Simulation summary

We ran DFT (r2SCAN) on rhombohedral Ca4Pd3 (space group #166) and found that its unscreened Drude plasma frequency ħω_p is 3.22 eV, its first (lowest) plasmon energy is 9.49 eV, its localised surface plasmon Q factor (−ε_1/ε_2) for 633 nm light is 0.87, its absorptance averaged over the solar spectrum in the opaque limit is 37 %, its T_vis of a 10 nm film is 42 % and its width of the hyperbolic region is 0.00 eV.

When orthorhombic ScHf3 (space group #25) is calculated with DFT (r2SCAN), the unscreened Drude plasma frequency ħω_p is 3.25 eV, the lowest of the three principal unscreened plasma energies is 2.64 eV, the first (lowest) plasmon energy is 7.43 eV, the absorptance averaged over the solar spectrum in the opaque limit is 44 %, the T_vis of a 10 nm film is 19 % and the width of the hyperbolic region is 0.00 eV.

When MgMnP (space group P4/nmm) is calculated with DFT (r2SCAN), the unscreened Drude plasma frequency ħω_p is 1.75 eV, the first (lowest) plasmon energy is 17.90 eV, the absorptance averaged over the solar spectrum in the opaque limit is 58 %, the T_vis of a 10 nm film is 34 % and the avg. Im ε_inter for λ from 800 to 2500 nm is 13.

We ran DFT (r2SCAN) on CaAu10Bi (space group Pmmm) and found that its unscreened Drude plasma frequency ħω_p is 4.47 eV, its lowest of the three principal unscreened plasma energies is 3.75 eV, its localised surface plasmon Q factor (−ε_1/ε_2) for 633 nm light is 0.77, its absorptance averaged over the solar spectrum in the opaque limit is 35 %, its T_vis of a 10 nm film is 35 % and its width of the hyperbolic region is 0.00 eV.

We ran DFT (r2SCAN) on cubic Hf6Rh7Ga16 (space group #225) and found that its unscreened Drude plasma frequency ħω_p is 2.57 eV, its first (lowest) plasmon energy is 17.57 eV, its absorptance averaged over the solar spectrum in the opaque limit is 47 %, its T_vis of a 10 nm film is 20 % and its avg. Im ε_inter for λ from 800 to 2500 nm is 28.

We ran DFT (r2SCAN) on tetragonal ScTi2TaC4 (space group #139) and found that its unscreened Drude plasma frequency ħω_p is 3.59 eV, its first (lowest) plasmon energy is 16.28 eV, its absorptance averaged over the solar spectrum in the opaque limit is 50 %, its T_vis of a 10 nm film is 28 %, its width of the hyperbolic region is 0.00 eV and its avg. Im ε_inter for λ from 800 to 2500 nm is 26.

We ran DFT (r2SCAN) on Ca3YAl8 (space group P3m1) and found that its unscreened Drude plasma frequency ħω_p is 4.16 eV, its lowest of the three principal unscreened plasma energies is 4.07 eV, its first (lowest) plasmon energy is 13.45 eV, its localised surface plasmon Q factor (−ε_1/ε_2) for 633 nm light is 0.06, its absorptance averaged over the solar spectrum in the opaque limit is 35 % and its T_vis of a 10 nm film is 21 %.

We ran DFT (r2SCAN) on rhombohedral BaNi2Ga (space group #166) and found that its unscreened Drude plasma frequency ħω_p is 3.84 eV, its lowest of the three principal unscreened plasma energies is 1.84 eV, its first (lowest) plasmon energy is 10.49 eV, its localised surface plasmon Q factor (−ε_1/ε_2) for 633 nm light is 0.12, its absorptance averaged over the solar spectrum in the opaque limit is 43 % and its T_vis of a 10 nm film is 35 %.

We ran DFT (r2SCAN) on tetragonal Nb2Au (space group #129) and found that its unscreened Drude plasma frequency ħω_p is 4.59 eV, its lowest of the three principal unscreened plasma energies is 4.54 eV, its first (lowest) plasmon energy is 11.63 eV, its absorptance averaged over the solar spectrum in the opaque limit is 41 %, its T_vis of a 10 nm film is 17 % and its width of the hyperbolic region is 0.00 eV.

When orthorhombic Mg6Pd5Bi (space group #71) is calculated with DFT (r2SCAN), the unscreened Drude plasma frequency ħω_p is 5.20 eV, the lowest of the three principal unscreened plasma energies is 4.90 eV, the first (lowest) plasmon energy is 13.71 eV, the localised surface plasmon Q factor (−ε_1/ε_2) for 633 nm light is 0.88, the absorptance averaged over the solar spectrum in the opaque limit is 27 % and the T_vis of a 10 nm film is 29 %.

When rhombohedral Ca2Mg2Zn (space group #166) is calculated with DFT (r2SCAN), the unscreened Drude plasma frequency ħω_p is 4.95 eV, the lowest of the three principal unscreened plasma energies is 4.15 eV, the first (lowest) plasmon energy is 9.85 eV, the localised surface plasmon Q factor (−ε_1/ε_2) for 633 nm light is 1.2, the absorptance averaged over the solar spectrum in the opaque limit is 25 % and the T_vis of a 10 nm film is 39 %.

When orthorhombic RuPtGaAl (space group #47) is calculated with DFT (r2SCAN), the unscreened Drude plasma frequency ħω_p is 4.73 eV, the lowest of the three principal unscreened plasma energies is 4.42 eV, the first (lowest) plasmon energy is 19.87 eV, the absorptance averaged over the solar spectrum in the opaque limit is 49 %, the T_vis of a 10 nm film is 24 % and the width of the hyperbolic region is 0.00 eV.